Computed values

Nb4V2Ir6Zn (R-3m, rhombohedral) was studied in GGA-PBE, where its average volume per atom equals 15.8 Å^3/atom.
Within SevenNet-l3i5 (machine-learned potential), Fe2Pt3Co3 (P4mm, tetragonal) is found to have an average volume per atom of 12.8 Å^3/atom.
alpha-quartz SiO2 (P3121) (+2.25% biaxial strain in the (0001) plane) was studied in PET-OMAD-S (machine-learned potential), where its energy difference ΔE with respect to the unstrained lattice equals 3.228 meV per atom and its average in-plane normal stress (+ tensile, − compressive) equals 1.712 GPa.
MgZnSe2 (P3m1, trigonal) (+2.25% uniaxial strain along [0001]) was studied in SevenNet-l3i5 (machine-learned potential), where its average volume per atom equals 25.7 Å^3/atom.
Within GGA-PBEsol, Zr4Cu4HgGe (Cmmm, orthorhombic) (+1% biaxial strain in the (010) plane) is found to have an average volume per atom of 16.9 Å^3/atom.
Within SevenNet-l3i5 (machine-learned potential), ZrPbSi2O8 (Pmmm, orthorhombic) is found to have an average volume per atom of 11.2 Å^3/atom.
TiBiSc2O6 (R32, rhombohedral) (at 4 GPa) was studied in PET-OMat-S (machine-learned potential), where its average volume per atom equals 12.4 Å^3/atom.
Cu2MnGaSe4 (I-4, tetragonal) (+1.6% biaxial strain in the (001) plane, other dimensions held) was studied in GGA-PBEsol, where its electronic density of states near the Fermi level (within about 0.2 eV) equals 0.360 states/eV per atom, its spin polarisation near the Fermi level equals 97.99 % and its largest local magnetic moment (spin contribution) equals 4.110 Bohr magnetons.
GeSi2 (P3m1, trigonal) was studied in GFN1-xTB (tight binding), where its average volume per atom equals 22.7 Å^3/atom.
Pb2GeSe3 (P-3m1, trigonal) was studied in GGA-PBE (remark: doubtful: the gap is so narrow that the bands may be inverted), where its electron band mass equals 0.11 m_e.
Au2Bi2PNCl2 (R3m, rhombohedral) was studied in r²SCAN, where its electronic density of states near the Fermi level (within about 0.2 eV) equals 0.309 states/eV per atom.
rutile HfO2 (P42/mnm) was studied in GGA-PBEsol, where its static dielectric constant κ equals 26.1. In the lab, HfO2 (phase not stated) shows a static permittivity of 25 (gate dielectric).
A nanosheet of gallium selenide (GaSe) (on the lattice of GaTe) was studied in GGA-PBE, where its ionization energy equals 5.57 eV.
Within GGA-PBE, α-BiB3O6 (C2) (+2.25% biaxial strain in the (100) plane, other dimensions held) (remark: doubtful) is found to have an orientationally averaged effective hole mass (harmonic average) of 1.675 m_e.
Within PBE+D3(BJ), InAlTe3 (Cm, monoclinic) is found to have an average volume per atom of 28.8 Å^3/atom.
rock-salt SnSb (Fm-3m) (+1% uniaxial strain along [111]) was studied in WC (remark: doubtful: the k-mesh, or the interpolation on it, may be too coarse), where its electronic density of states near the Fermi level (within about 0.2 eV) equals 0.482 states/eV per atom and its average vF equals 13.04 10⁵ m/s.